Computed values

crystal	space group	method	E_f [eV per atom]
cubic MgSnNi2	Fm-3m	SCAN	-0.3
tetragonal HgZn4Te5	I-4	DFT-r2SCAN	-0.5